At the r2SCAN meta-GGA level, trirutile copper(II) tantalate (under uniaxial strain of -3% in the [110] direction) shows a computed band-gap energy of 0.00 eV. In experiments on unstrained CuTa2O6 (phase not stated), the band gap is 2.4 eV (approximate).

According to r2SCAN meta-GGA, Si3CO8 (C2, no. 5) has a K0 of 64 GPa.

According to rVV10, TiV2SnS8 (P2/m, no. 10) has a K0 of 43 GPa.

According to HSE06 hybrid DFT, Y4Ir7Pb6 (Im-3m, no. 229) (cell parameters taken from Y4Ir7Ge6) has a density of states within about 0.4 eV of the Fermi energy of 0.261 states/eV per atom.

At the DFT (PBEsol) level, AgInCdSiSe4 (I-4, no. 82) (remark: doubtful: the gap is so narrow that the bands may be crossed or inverted) shows a computed band-gap energy of 0.09 eV.

At the DFT (PBEsol) level, BaMoSe3 (P63/mmc, no. 194) shows a magnetic moment of 0.26 Bohr magnetons per atom.

According to r2SCAN+D3(BJ), monochlorogermane (Cmc21, no. 36) has a computed band-gap energy of 5.17 eV.

At the rVV10 level, HfTiV2Se2Te6 (P1, no. 1) shows a mean atomic volume of 27.0 A^3/atom.

According to r2SCAN meta-GGA, C8H4Cr2S8P2 (Cmce) has a computed smallest valence-to-conduction band gap at the same k-point of 1.431 eV.

At the DFT (PBEsol) level, SrCaHf2O6 (P4/mmm, no. 123) shows a mean atomic volume of 13.6 A^3/atom.

According to rev-vdW-DF2, WMo2Se6 (P-6m2, no. 187) has a hole conductivity effective mass (directional harmonic mean) of 1.171 m₀.

According to HSE06 hybrid DFT, CoRh6Pt (P4/mmm, no. 123) has a magnetic moment of 0.00 Bohr magnetons per atom.

At the PET-MAD-S 1.6+D3(BJ) (machine-learned potential) level, W2MoSe6 (P-6m2, no. 187) ((0001) biaxial strain, ε = -1.5%) shows a mean atomic volume of 20.7 A^3/atom.

According to vdW-DF2, Cs3RhO4 (I4/mmm) has a density of states within about 0.2 eV of the Fermi energy of 0.444 states/eV per atom, a near-EF spin polarization of 99.59 % and a maximum local spin moment of 0.915 μB.

At the DFT (PBEsol) level, V2Ru (P-3m1) shows a lattice parameter a of 4.115 Å, a lattice constant c of 2.660 Å, a ρ of 8.643 g/cc and a mean nearest-neighbour (NN) spacing of 2.531 Å.

According to r2SCAN meta-GGA, CaVO2 (C2/m) has a mean atomic volume of 11.6 A^3/atom.